Computed values

NbW2C2 in R-3m / DFT (r2SCAN) / D(E) averaged from about 0.2 eV below to about 0.2 eV above EF 0.397 states/eV per atom
ordered Ta1.5Nb0.5W in #123 / DFT-LDA / D(E) averaged from about 0.2 eV below to about 0.2 eV above EF 0.968 states/eV per atom